Computed values

Formula; System; Theory; Remark; Stable charge with the Fermi level at the VBM of amorphous Al2O3 [e]; Stable charge with the Fermi level at the CBM of amorphous Al2O3 [e]
O vacancy near the amorphous Al2O3/amorphous SiO2 interface; 0.5 Å from interface 2 in a-Al2O3, coordinated by 3 Al; TASK; "one site in one model; shallow levels aren't counted; includes a wider rearrangement of the stack; a lower structure may be missing"; 2; 0.00